r²SCAN predicts that CuNiTe (001) (P4/nmm) (17.3-Å-thick slab) has a WF of 4.27 eV.
PBEsol predicts that BaGa3Ni (100) (I4mm) (11.0-Å-thick slab) has a WF of 3.42 eV.
r²SCAN predicts that Ag5MgPd6 (010) (Cmmm) (12.0-Å-thick slab) has a WF of 4.70 eV.
r²SCAN gives Ge3Ir2Ti3 (10-10) (P-62m) (12.2-Å-thick slab) a WF of 4.63 eV.